{"formula": "Y2Mn3Fe", "sg": "R-3m", "xc": "r²SCAN", "shear modulus [GPa]": 35, "Young's modulus [GPa]": 89}